DFT results

Within BEEF-vdW on rescaled rev-vdW-DF2 geometries, atomic N on the Si-terminated tetragonal WSi2(112) surface (N at its most stable site, 1.2 atoms/nm²) (remark: the same calculation in rev-vdW-DF2 missed its lab check on pure metals) is found to have an adsorption energy for NH3(g) + * → N* + 3/2 H2(g) (negative if exothermic) of -0.04 eV.

a peroxy linkage formed by self-trapped holes (charge state +2) in an amorphous oxide of In and Ga in the atomic ratio 2:1 (averaged over sites at the VBM, EF = EC, relative to the pristine film) was studied in r2SCAN (remark: a learned potential made the glass; not checked against measurements, and a related check on crystals missed), where its defect formation energy E^f[X^q] for q = +2 equals 2.33 eV.

an interstitial Cu atom in organosilicate glass (SiCOH) with one methyl per three Si atoms (EF − E_VBM = Eg/2) was studied in DD-PBE0 on r²SCAN geometries (remark: not checked against measurements; the glass is a bond-switching model), where its most stable charge state equals 1 e.

Within PBEsol ΔSCF on r²SCAN geometries, a complex of a N-site vacancy and H at an interstitial site in wurtzite aluminum nitride (P63mc) (charge -2, atom: Al with 3 N at 1.92 to 1.97 Å, 1.9 Å from the defect) (remark: such values missed their lab check, which had only other elements) is found to have an Al 2p BE shift vs. pristine crystal of -1.68 eV.

an unsupported 6-cation-layer Hf0.5Zr0.5O2 (001) slab cleaved from the monoclinic P21/c phase (Hf and Zr occupying alternate planes, 1×2 surface unit cell, adsorbate-free) was studied in HSE06 on r²SCAN+rVV10 geometries (remark: not checked against measurements), where its E_surf (mean of both faces) equals 1.42 J/m², its E − E(bulk monoclinic P21/c) equals 394.0 meV per cation, its parent-crystal ΔE vs. bulk monoclinic (P21/c) equals 0.1 meV per cation and its vacuum-level difference ΔE_vac between the two sides (absolute value) equals 0.01 eV.

N replacing O in β-gallium(III) oxide (3-fold O site (2 tetrahedral Ga neighbors), q = 0, 1 unpaired e⁻) was studied in r2SCAN, where its N self-force constant along the softest principal axis equals 6.0 eV/Å², its intermediate principal value of the onsite force-constant tensor Φii of the nitrogen atom equals 24.4 eV/Å² and its on-site force constant of N along the stiffest direction equals 25.4 eV/Å².

Within RPBE, tungsten (W) (Im-3m) (under (110)[001] shear, all other stress components relaxed) is found to have a shear force per unit deformed area at 21% shear strain of 23.2 GPa, a shear force per unit deformed area at 24.5% shear strain of 25.5 GPa, a shear force per unit deformed area at 28% shear strain of 26.6 GPa, a shear force per unit deformed area at 31.5% shear strain of 27.2 GPa, a shear force per unit deformed area at 35% shear strain of 26.7 GPa and a shear force per unit deformed area at 38.5% shear strain of 24.8 GPa.

Cu replacing Si in 4H-silicon carbide (4H polytype, charge 0, spin 3/2, on the hexagonal site of Si, about C3v symmetry, nucleus: Si with 4 C at 1.86 to 1.90 Å, 3.1 Å from the atom with the most spin, mean of 3 alike) was studied in HSE06 (remark: the isotropic part lacks core polarization), where its eigenvalue of A(²⁹Si) closest to zero equals 3.40 MHz, its middle principal silicon-29 HFC value by magnitude equals 5.07 MHz and its largest-magnitude principal component of A(²⁹Si) equals 5.15 MHz.

Within rev-vdW-DF2, MoCl5 on the (110) surface of molybdenum precovered with 8.0 chlorine atoms per nm² (cell cross-section 1.12 nm^2) (remark: this method missed its lab check on clean surfaces; the layer rearranges into a higher form than its reference, and a lower one may exist; an adsorbed state may be short-lived; it may split as it lands; it binds differently on the clean surface) is found to have an adsorption energy relative to that on the clean surface (positive = destabilized) of 5.23 eV.

An O atom (bonded to 1 Ga and 3 Zn; 3.34 Å from the defect) at an O vacancy (charge 0; the missing O was bonded to 1 In, 1 Ga and 1 Zn; nearest metals Zn at 1.5 Å, Ga at 1.6 Å, In at 2.5 Å, Ga at 3.1 Å and Ga at 3.1 Å) in In-Ga-Zn oxide (amorphous, 1:3:2 metal atomic ratio) was studied in r2SCAN (remark: not checked against measurements; a learned potential made the glass; with the core hole its sign may differ), where its initial-state oxygen 1s core-electron binding energy minus its mean value in the film without defects equals -0.16 eV and its O 1s BE shift (initial state only, same atom, defective minus pristine) equals -0.30 eV.

A complex of a substitutional Zn impurity and Ni at an interstitial site in diamond cubic silicon (total spin moment of 2 μB in the 0 charge state and 1 μB in the -1 charge state) was studied in HISS (remark: the spin is unsure; such values missed their lab check), where its free-to-bound emission linewidth at 0 K (electron capture in charge state 0) equals 0.11 eV and its luminescence band width at 0 K for capture of a hole by the defect with charge -1 equals 0.10 eV.

Within HSE06, Co at an interstitial site in wurtzite gallium(III) nitride (charge +1, spin 1, about C3v symmetry, nucleus: Ga with 4 N at 1.94 to 1.96 Å, 3.81 Å from the atom with the most spin, mean of 3 alike) is found to have a ⁶⁹Ga nuclear quadrupole coupling eQV_zz/h of -3.02 MHz, a quadrupole asymmetry parameter of 0.81 and a Voronoi spin population of the atom of 0.001 electrons.

Within transition-state theory on HSE06-D3(BJ)//r²SCAN+rVV10, the reaction Ge2H6 → GeH2(GeH3)* + H* on Si0.5Ge0.5(100)-(2×1):Cl (1 Cl per dimer atom) (1.22 nm² supercell, gas pressure 10 Pa) (remark: r2SCAN+rVV10 missed its lab check on sticking probabilities; a lower, reacted state exists; one random arrangement of the alloy; the product can fall back, so it assumes a further step that takes 1 s; with estimated vibrations) is found to have a log10 of the net rate per site in s⁻¹ at 150 °C, ignoring competing reactions of -16.0, a log10 of the net rate per site in s⁻¹ at 250 °C, ignoring competing reactions of -13.5, a log10 of the net rate per site in s⁻¹ at 350 °C, ignoring competing reactions of -13.3 and a log10 of the net rate per site in s⁻¹ at 450 °C, ignoring competing reactions of -13.2.

the splitting of the Si–Br bond in Si(SiH3)3–Br (a cluster mimicking Si after halogen-based etching) by molecular water under aqueous conditions (microsolvated by 3 additional waters, in pure water, associative channel) was studied in PBE0-D3(BJ)/SMD//B3LYP-D4 (remark: this method missed its lab check), where its ΔGRC relative to isolated reactants (T = 25 °C) equals 23.1 kJ/mol, its free energy of the adduct intermediate relative to the isolated reactants at 25 °C equals 14.0 kJ/mol, its Gibbs free energy of TS2 (Si–Br bond cleavage with H transfer) relative to the separated reactants at 25 °C equals 17.6 kJ/mol and its free energy of the product complex with respect to the isolated reactants at 25 °C equals -1.3 kJ/mol.

ScPdGa (Pnma) (r2SCAN structure, axes b < a < c) was studied in r²SCAN with spin–orbit coupling + Boltzmann transport with a constant relaxation time (remark: the same calculation in r2SCAN missed its lab check on Hall coefficients for a constant mean free path; a component's sign depends on the scattering that is assumed; so anisotropic that a polycrystal's value can lie far from the mean), where its weak-field ordinary Hall coefficient at 295 K with the magnetic field along the a axis equals 5.04 ×10⁻¹⁰ m³/C, its initial slope dρ_H/dB of the ordinary Hall resistivity for B ∥ b at 295 K (negative if electron-like) equals 1.24 ×10⁻¹⁰ m³/C, its RH (ordinary, B → 0, B ∥ c, T = 295 K, negative if electron-like) equals 0.744 ×10⁻¹⁰ m³/C and its directional mean of the ordinary Hall coefficient for ωcτ ≪ 1 at 295 K (RH < 0 for electrons) equals 2.34 ×10⁻¹⁰ m³/C.

the gas-phase dissociative electron attachment e⁻ + HfCp(OMe)3 → Hf(OMe)3 + Cp⁻ was studied in B2GP-PLYP-D3(BJ)//ωB97X-D3(BJ) (remark: not checked against measurements), where its thermochemical threshold at 0 K equals 2.45 eV.